| formula | space group | system | theory | remark | result |
|---|---|---|---|---|---|
| random diamond-cubic Si0.833Sn0.167 alloy | - | - | r²SCAN | - | mean Bader charge of Si -0.03 e; mean Bader charge of Sn 0.16 e |
| SiH2I2 adsorption complex on hydroxylated wz-ZnO(10-10) (3.0 terminal OH/nm², 3.0 bridging OH/nm², 3.0 H2O/nm²) | - | coverage 0.75 × 10¹⁴ cm⁻², molecular state | RPBE-D3//r2SCAN+rVV10 | not checked against measurements; at best metastable, as a reacted form is lower in r2SCAN+rVV10 | adsorption energy (negative if bound) -1.03 eV |
| (101)-oriented alpha-cristobalite SiO2 with 4.9 Q3 Si-OH surface sites per nm² | - | band of the Si-O stretch of OH bonded to Si (mixed with the motion of the slab's own bonds; the higher in wavenumber of 2 such; one mode per cell) at the reacting site after the step O-H* + SiMe2(NMe2)2 → O-SiMe(NMe2)2* + CH4, 1.6 nm² surface cell | PBEsol | the product may have lower forms | mean length of the stretching bonds 1.626 Å |
| rutile GeO2 | P42/mnm | Si on Ge's site, neutral, 1e20 defects/cm³ | r2SCAN + T-matrix and Boltzmann transport | this method missed its lab check | mean phonon-defect scattering rate from the force-constant change alone (1.5 THz) 0.035 ns⁻¹; mean phonon-defect scattering rate from the force-constant change alone (2 THz) 0.085 ns⁻¹; mean phonon-defect scattering rate from the force-constant change alone (3 THz) 0.32 ns⁻¹; mean phonon-defect scattering rate from the force-constant change alone (4 THz) 1.2 ns⁻¹; mean phonon-defect scattering rate from the force-constant change alone (6 THz) 18 ns⁻¹; mean phonon-defect scattering rate from the force-constant change alone (8 THz) 22 ns⁻¹ |
| aluminium nitride | - | Sc-H pair (Sc_Al–H_i), charge +1, Cs symmetry, local vibrational mode: the 2nd highest of 3, a bend or wag of H across its bond to N | HSE06 at r2SCAN's lattice | - | harmonic wavenumber 1000 cm-1 |
| a-InGaZnO (In:Ga:Zn = 1:3:2) | - | hydroxyl's H at interstitial H (charge -1; with two electrons trapped on metals) | HSE06 on r2SCAN geometries | such values missed their lab check, which had only other elements; a learned potential made the glass; some sites may ionize in a larger cell; some sites include a lasting rearrangement of the glass; most sites are probably less stable than at charge +1 | size of the quadrupole coupling C_Q of ²H (mean over 21 sites) 0.238 MHz; size of the quadrupole coupling C_Q of ²H (lowest of 21 sites) 0.105 MHz; size of the quadrupole coupling C_Q of ²H (highest of 21 sites) 0.303 MHz; scatter (1σ) of the size of the quadrupole coupling C_Q of ²H (over 21 sites) 0.052 MHz; size of the quadrupole coupling C_Q of ²H (mean over the 7 sites where its O is bonded to 1 Ga and 1 Zn) 0.268 MHz; size of the quadrupole coupling C_Q of ²H (mean over the 3 sites where its O is bonded to 1 In, 1 Ga and 1 Zn) 0.194 MHz |
| unsupported 16-cation-layer ZrO2 (110) slab cleaved from the monoclinic P21/c phase | - | bare surfaces | one-shot HSE06 on r2SCAN+rVV10 orbitals and geometries | not checked against measurements; the k-mesh can miss a band edge | electron affinity (from the bulk band edge, mean of both faces) 1.54 eV |
| monoclinic HfO2 | P21/c | vacancy on Hf's site, charge -4 | PBEsol | a lower structure may have been missed; this charge state may not be the stable one | distance from the vacant site to O (the 7th nearest O) 2.44 Å |
| 4H-SiC | P63mc | As on Si's site next to a vacancy of C, 4H polytype, charge 0, spin 1/2, on the hexagonal site of Si and the quasi-cubic site of C, about Cs symmetry | r2SCAN on HSE06 geometries | - | net spin on all the As atoms 0.03 electrons; net spin on all the C atoms 0.30 electrons; net spin on all the Si atoms 0.67 electrons |
| strontium nickel antimonide (SrNi2Sb2) | I4/mmm, #139 | r2SCAN-optimized geometry | HSE06 | - | mean Fermi velocity 8.31 ×10⁵ m/s |
| CH3N(CH2)NH2/Rh(111) | - | - | rev-vdW-DF2 | - | shortest bond from adsorbate C to surface Rh 2.07 Å; shortest bond from adsorbate N to surface Rh 2.13 Å; C-N bond length within the adsorbate 1.48 Å; N-N bond length within the adsorbate 1.46 Å |
| a-InGaZnO (In:Ga:Zn = 2:1:1) | - | O atom (bonded to 3 In; 3.83 Å from the defect) at interstitial H (charge -1; as H on metal; nearest metals In at 1.9 Å, In at 2.0 Å, Ga at 3.2 Å, Ga at 3.3 Å and In at 3.3 Å) | LAK on r2SCAN geometries | such values missed their lab check; a learned potential made the glass; usually not the lowest form at this charge | quadrupole coupling C_Q of ¹⁷O 2.96 MHz |
| gallium(III) nitride | - | As-vacancy pair (As_N–Vac_N), charge 0, spin 1/2, about Cs symmetry, nucleus: Ga with 2 N at 1.96 to 1.97 Å, 1 As at 2.31 Å and 1 Ga at 2.61 Å, 3.15 Å from the atom with the most spin | PBEsol on HSE06 geometries | the isotropic part lacks core polarization | isotropic ⁶⁹Ga hyperfine coupling a 1012 MHz; axial ⁶⁹Ga hyperfine coupling b (A∥ = a + 2b) 29.2 MHz |
| NiCl2(10-14) surface | - | reaction Ni* + THF(g) → Ni(THF)* at a top Ni atom (originally bonded to 5 Cl), 1.44 nm² supercell | RPBE//r2SCAN+rVV10 | not checked against measurements | reaction energy of the ligand's uptake -0.14 eV |
| the reaction CF2O* → CF2* + O* on W(110) | - | - | harmonic transition-state theory on r2SCAN+rVV10//rev-vdW-DF2 | the same calculation in rev-vdW-DF2 missed its lab check on barriers | log10 of the forward rate constant in s⁻¹ (200 °C) 12.5; log10 of the forward rate constant in s⁻¹ (300 °C) 12.6; log10 of the forward rate constant in s⁻¹ (400 °C) 12.7; log10 of the backward rate constant in s⁻¹ (300 °C, per site at unit coverages) 0.4; log10 of the reaction probability per collision from the gas (300 °C) 0.0 |
| amorphous Si3N4 with one added Ru atom | - | in charge state +1, E_F = (E_VBM + E_CBM)/2, averaged over the most favourable site per cell | r²SCAN | not checked against measurements; a learned potential made the glass; the guest binds to a flaw of the glass in some cells | solution energy (against bulk Ru) 2.75 eV; solution energy (against a free Ru atom) -3.53 eV |
| amorphous porous organosilicate (SiCOH) with a 2:3 molar ratio of methyl groups to silicon (Si27C18O45H54 structural model) | - | one He atom, lowest-energy solute site in one amorphous cell, centred 2.72 Å from the nearest atom of the solute-free host, minimum solute–host separation r(He–H) = 2.75 Å | r2SCAN on r2SCAN+rVV10 geometries | not checked against measurements; the glass is a bond-switching model | solution energy (from the free gas, negative if bound) 0.00 eV |
| boron substituted for silicon at the (011) twin boundary in MnP-structured NiSi | - | 1.51 at/nm² of solute | PBEsol + Landauer transport | the same calculation in r2SCAN missed its lab check on pure metals' clean boundaries; may not be converged | specific resistance added to the clean boundary's -0.010 fΩ m²; specific resistance 1.77 fΩ m²; mean electron reflection probability 50.2 %; Landauer conductance per area 0.2835 ×10¹⁵ S/m² |
| the aqueous cleavage of the Si-O bond of Si(CH3)(OH)2-OSiH3 (a cluster model of a low-k organosilicate) by HF | - | 3 further explicit waters, etchant at 1 mol/L, associative path | LC-ωPBE-D3(BJ)/SMD//B3LYP-D4 | this method missed its lab check; the change with temperature is unreliable | log10 of the Eyring rate per bond in s⁻¹ (80 °C, 1 mol/L of etchant) 0.0 |
| a-InGaZnO (In:Ga:Zn = 3:2:1) | - | O atom (bonded to 2 In, 1 Ga and 1 Zn; 2.69 Å from the defect) at interstitial H (charge +1; as a hydroxyl; nearest metals Ga at 2.4 Å, In at 2.6 Å, In at 2.9 Å, In at 2.9 Å and In at 3.1 Å) | r²SCAN | such values missed their lab check; a learned potential made the glass; includes a lasting rearrangement of the glass; the sign means little, as η is near 1 | quadrupole coupling C_Q of ¹⁷O -2.54 MHz; field-gradient asymmetry η 0.92 |
| CO-covered Al-terminated γ-TiAl(110) | - | supercell area of 1.37 nm² | r2SCAN+rVV10//rev-vdW-DF2 | not checked against measurements; the slab's lower magnetic state isn't used | mean adsorption energy per adsorbate (negative if bound) (0.7 per nm²) -1.69 eV; mean adsorption energy per adsorbate (negative if bound) (2.9 per nm²) -1.76 eV; mean adsorption energy per adsorbate (negative if bound) (4.4 per nm²) -1.54 eV; mean adsorption energy per adsorbate (negative if bound) (5.8 per nm²) -1.47 eV; mean adsorption energy per adsorbate (negative if bound) (7.3 per nm²) -1.36 eV; mean adsorption energy per adsorbate (negative if bound) (8.8 per nm²) -1.29 eV |
| clean (0001)-oriented α-Al2O3 surface | - | F atom (bonded to C, and to Al of the surface) of intact adsorbed hexafluorobutadiene, adsorbed at a surface density of 0.73 × 10¹⁴ per cm² | r2SCAN+rVV10 | - | bond length F-C 1.44 Å; bond length F-Al (to the surface) 1.92 Å; height above the adsorbate-free surface's top heavy atom 2.0 Å |
| wz-AlN with a cation-site Lu concentration of 16.7% | - | (0001) layer under equibiaxial strain of -1%, one Al40Lu8N48 special quasi-random cell, domain-wall-free polarity inversion through the h-BN-like layered structure | HSE06 on r2SCAN+rVV10 geometries | not checked against measurements | switching barrier 460.2 meV per formula unit |
| Ru(0001) (clean surface) | - | tetrakis(dimethylamido)titanium adsorbed on a full inhibitor layer of acetic acid (bound by AcOH → C2H3O2* + ½ H2; 7.6 per nm²), less one molecule per cell,, surface cell area 1.57 nm², p = 10 Pa | transition-state theory on rev-vdW-DF2//r2SCAN+rVV10 | not checked against measurements; with estimated vibrations | log10 of the equilibrium fractional coverage by the intact molecule, ignoring reactions (250 °C) -11.0 |